r2SCAN gives Ni3AuN in Pm-3m, #221 a D_calc of 11.71 g/cm^3, an energy relative to competing phases of -41 meV atom⁻¹, a cohesive energy of 4.48 eV/atom and a density of states at the Fermi level of 0.77 per eV per atom.